We ran r²SCAN ΔSCF on r²SCAN+rVV10 geometries on a surface Ta atom (bonded to H and 5 N; 0.5 Å below the adsorbate-free surface's top heavy atom) beside reacted H2S (split into SH (on Ta) and H (on Ta)) on TaN(100) (cubic, clean, distorted) (coverage 0.65 per nm²) (remark: its lab check passed, but had no case like this; the thin slab distorts; the surface is metastable, as it has a lower form; the slab is probably too thin, so it may be 0.4 eV off; its calibration, in a metal, may not carry over; other products may be lower) and found that its EB(Ta 4f7/2) (EF = 0, calibrated to one experimental line) is 23.87 eV.

When a Ta atom (in C6H19N3OTa; bonded to 3 N and O, and to O of the surface) of the adsorbed product of the step O-Ta(NMe2)4* + H2O → O-Ta(NMe2)3(OH)* + HNMe2 (earlier: Ta(NMe2)5 binds at O-H and loses NMe2 as HNMe2) on (101) face of alpha-cristobalite SiO₂ carrying 4.9 hydroxyls per square nanometre as single silanols (coverage 0.61 per nm²) is calculated with PBEsol ΔSCF on r²SCAN+rVV10 geometries (remark: its lab check passed, but had no case like this; its calibration, in a metal, may not carry over; the product may have lower forms; less sure for a transition metal in a compound), the binding energy Eb of the tantalum 4f7/2 level with respect to the vacuum level of the surface without adsorbates (calibrated to one measured line) is 30.23 eV.

We ran r²SCAN ΔSCF on r²SCAN+rVV10 geometries on a surface Ta atom (bonded to 10 Ta, and to Cl and Al of the adsorbate; 0.1 Å above the adsorbate-free surface's top heavy atom) beside reacted AlCl3 (split into Al (on Ta) and 3 × Cl (on Ta)) on clean Ta(110) surface (coverage 0.81 per nm²) (remark: its lab check passed, but had no case like this; other products may be lower) and found that its EB(Ta 4f7/2) (EF = 0, calibrated to one experimental line) is 22.15 eV, its EB(Ta 4f7/2) − EB(substrate Ta 4f7/2) is 0.58 eV, its initial-state contribution to the Ta 4f7/2 core-level shift relative to the substrate peak is 0.66 eV and its core-hole screening contribution to the Ta 4f7/2 BE shift relative to the substrate signal is -0.08 eV.

We ran r²SCAN ΔSCF on r²SCAN+rVV10 geometries on a Ta atom (in C8H24N4Ta; bonded to 4 N, and to O of the surface) of reacted Ta(NMe2)5 (split into C8H24N4Ta (on Al and O) and C2H6N (on Al)) on bare (0001) surface of α-Al₂O₃ (coverage 0.73 per nm²) (remark: its lab check passed, but had no case like this; its calibration, in a metal, may not carry over; other products may be lower; less sure, as electrons probably drifted into a level that the hole pulls down; less sure for a transition metal in a compound) and found that its binding energy Eb of the tantalum 4f7/2 level with respect to the vacuum level of the surface without adsorbates (calibrated to one measured line) is 30.90 eV.